compound	space group	case	theory	result
VPtTe4	P2/m	-1.6% uniaxial strain along [100]	PBE+D3(BJ)	longest Te–neighbour distance in the first coordination sphere 2.738 Å; strain averaged over the two transverse directions 0.478 %
Cd5Hg2SeTe6	Imm2	+2% biaxial strain in the (001) plane	DFT (r2SCAN)	longest Te–neighbour distance in the first coordination sphere 2.864 Å; strain along the (001) plane normal -2.819 %
ordered Sn0.25Ge0.75Se0.75Te0.25	Pm	-0.75% uniaxial strain along [010]	rev-vdW-DF2	longest Te–neighbour distance in the first coordination sphere 2.842 Å; strain averaged over the two transverse directions 0.264 %
Pb4S2SnTe3	C2/m	+1% biaxial strain in the (001) plane	DFT-PBEsol	longest Te–neighbour distance in the first coordination sphere 3.282 Å; strain along the (001) plane normal -0.611 %
ordered Cd0.5Hg0.5Se0.5Te0.5	Pmm2	-	DFT-PBE	longest Te–neighbour distance in the first coordination sphere 2.845 Å
SiTe2Ti	Pmm2	at 1.5 GPa	rev-vdW-DF2	longest Te–neighbour distance in the first coordination sphere 3.040 Å; relative volume variation -3.868 %
monoclinic NbTe2	C2/m	-0.8% biaxial strain in the (001) plane	r2SCAN+D3(BJ)	longest Te–neighbour distance in the first coordination sphere 2.913 Å; strain along the (001) plane normal 0.333 %
Ge4S2SeTe	Pm	-2% biaxial strain in the (001) plane	rev-vdW-DF2	longest Te–neighbour distance in the first coordination sphere 3.213 Å; strain along the (001) plane normal 0.236 %
ordered Sn0.5Ge0.5Se0.875Te0.125	Pm	+1% uniaxial strain along [100]	rVV10	longest Te–neighbour distance in the first coordination sphere 3.484 Å; strain averaged over the two transverse directions -0.331 %
ordered Ag2Se0.5Te0.5	Pc	at 0.5 GPa	DFT (r2SCAN)	longest Te–neighbour distance in the first coordination sphere 3.172 Å; relative volume variation -0.898 %
Se5TaTe3W3	Pm	-1.5% uniaxial strain along [100]	PBE+D3(BJ)	longest Te–neighbour distance in the first coordination sphere 2.768 Å; strain averaged over the two transverse directions 0.271 %
Hg7SSeTe5	Cm	+0.75% biaxial strain in the (001) plane	DFT (LDA)	longest Te–neighbour distance in the first coordination sphere 2.813 Å; strain along the (001) plane normal -0.703 %
NbW3Se6Te2	Pm	+0.8% uniaxial strain along [010]	PBE+D3(BJ)	longest Te–neighbour distance in the first coordination sphere 2.767 Å; strain averaged over the two transverse directions -0.136 %
GeSb2SeTe3	Cm	-2% biaxial strain in the (010) plane	rev-vdW-DF2	longest Te–neighbour distance in the first coordination sphere 3.222 Å; strain along the (010) plane normal 1.215 %
ordered Hg0.5Zn0.5S0.5Te0.5	Pmm2	+0.8% biaxial strain in the (001) plane	DFT-PBE	longest Te–neighbour distance in the first coordination sphere 2.827 Å; strain along the (001) plane normal -0.994 %
ordered W0.25Mo0.75Se0.25Te1.75	Pm	+0.8% biaxial strain in the (001) plane	r2SCAN+D3(BJ)	longest Te–neighbour distance in the first coordination sphere 2.829 Å; strain along the (001) plane normal -1.264 %
Zn3SeTe2	Cmc21	+3% biaxial strain in the (001) plane	DFT-PBE	longest Te–neighbour distance in the first coordination sphere 2.721 Å; strain along the (001) plane normal -1.502 %
Cd2HgTe3	C222	-	DFT-PBE	longest Te–neighbour distance in the first coordination sphere 2.881 Å
MoSe2Te2Ti	Pm	at 1.5 GPa	PBE+D3(BJ)	longest Te–neighbour distance in the first coordination sphere 2.765 Å; relative volume variation -3.146 %
molybdenum ditelluride	P21/m	+1% uniaxial strain along [010]	r2SCAN+D3(BJ)	longest Te–neighbour distance in the first coordination sphere 2.820 Å; strain averaged over the two transverse directions -0.494 %
ordered CdSe0.5Te0.5	Pmn21	-	DFT (r2SCAN)	longest Te–neighbour distance in the first coordination sphere 2.835 Å
ordered Mg0.5Cd0.5Se0.25Te0.75	Fmm2	+2.4% biaxial strain in the (001) plane	DFT-PBEsol	longest Te–neighbour distance in the first coordination sphere 2.833 Å; strain along the (001) plane normal -3.537 %
HgZn7SeTe7	Pm	-2% uniaxial strain along [001]	DFT (r2SCAN)	longest Te–neighbour distance in the first coordination sphere 2.772 Å; strain averaged over the two transverse directions 0.483 %
ordered MnSe0.5Te0.5	C222	-	DFT-PBEsol	longest Te–neighbour distance in the first coordination sphere 2.648 Å
empressite (AgTe)	-	-3.6% biaxial strain in the (001) plane	DFT-PBE	longest Te–neighbour distance in the first coordination sphere 3.342 Å; strain along the (001) plane normal 5.070 %
BiSb5Te9	Cm	-1.2% biaxial strain in the (001) plane	PBE+D3(BJ)	longest Te–neighbour distance in the first coordination sphere 3.200 Å; strain along the (001) plane normal 1.343 %
BrCd4PTe2	Pmm2	-	DFT-PBE	longest Te–neighbour distance in the first coordination sphere 2.972 Å
ordered Mg0.25Cd0.25Zn0.5Te	Cm	+2.25% biaxial strain in the (001) plane	DFT-PBE	longest Te–neighbour distance in the first coordination sphere 2.885 Å; strain along the (001) plane normal -2.199 %
Ge6Se5Te	Cm	+2.4% uniaxial strain along [001]	DFT-PBEsol	longest Te–neighbour distance in the first coordination sphere 2.991 Å; strain averaged over the two transverse directions -1.207 %
ordered Mg0.4Cd0.2Zn0.4Te	Imm2	-1.5% biaxial strain in the (010) plane	DFT (r2SCAN)	longest Te–neighbour distance in the first coordination sphere 2.809 Å; strain along the (010) plane normal 1.270 %
ordered GeS0.5Te0.5	Pm	-1.6% biaxial strain in the (100) plane	DFT-PBE	longest Te–neighbour distance in the first coordination sphere 3.123 Å; strain along the (100) plane normal 1.069 %
SSe3Sn6Te2	C2/m	-2.4% biaxial strain in the (001) plane	DFT (r2SCAN)	longest Te–neighbour distance in the first coordination sphere 3.126 Å; strain along the (001) plane normal 2.113 %